{"formula": "GaAlSe₃", "sg": "No. 36", "case": "2D form, 1L", "xc": "LDA", "VBM depth below vacuum [eV]": 6.30}
{"formula": "Cs₂HOCl", "case": "thin film exposing the (010) face, film thickness ~9 Å, plane indexed on the ordered lattice, Rb replacing the outermost Cs atoms", "xc": "HISS", "VBM depth below vacuum [eV]": 6.41}